{"compound": "alumotantite (AlTaO₄)", "method": "r²SCAN+rVV10", "magnetic moment per atom [μB per atom]": 0.00}